The reaction RuCpEt(CO)2 → C9H9O2Ru* + H* (by C-H scission; RuCpEt(CO)2 = dicarbonyl(cyclopentadienyl)(ethyl)ruthenium) at a full inhibitor layer of acetic acid (bound by AcOH → C2H3O2* + ½ H2; 7.6 per nm²), less one molecule per cell, on bare Ru(0001) (1.57 nm² cell) was studied in r²SCAN+rVV10, where its Bader charge of the reacting Ru atom at the transition state equals 0.08 e, its Bader charge of the reacting C atom at the transition state equals -0.12 e and its Bader charge of the reacting H atom at the transition state equals -0.20 e.